DFT results

compound & symmetry & case & functional & median heat-carrier MFP [nm] & median velocity of the phonons responsible for heat conduction [km s⁻¹] & κ-weighted median phonon relaxation time [ps] \\
\hline
lanthanum magnesium nickel oxide La$_2$MgNiO$_6$ & #148 & T/K = 600 & r2SCAN+U & 1.2 & 2.3 & 0.77 \\
VOBr & #59 & T/K = 600 & r2SCAN+U+rVV10 & 6.1 & 2.8 & 2.6 \\
Y2MoO6 & C2/c & at 300 K & DFT-r2SCAN & 20 & 2.9 & 5.7 \\
FeZnSi$_2$O$_6$ & #15 & T/K = 300 & r2SCAN+U & 29 & 3.2 & 8.1 \\